We ran r2SCAN on Rb₃NaV₂O₇ (C2/m) and found that its convex hull distance ΔE_hull is 0.0 meV per atom, its energy of cohesion is 4.96 eV per atom and its density is 3.60 g/cm3.
We ran r2SCAN on TiCuGaGe (P4/nmm) and found that its Ga 4p electron count per atom (filled states) is 2.1, its Ga 4p-band center vs. E_F (occupied states) is -3.67 eV, its Ge 4s electron count per atom (filled states) is 1.4, its Ge 4s-band center vs. E_F (occupied states) is -8.96 eV, its Ge 4p electron count per atom (filled states) is 3.1 and its Ge 4p-band center vs. E_F (occupied states) is -3.47 eV.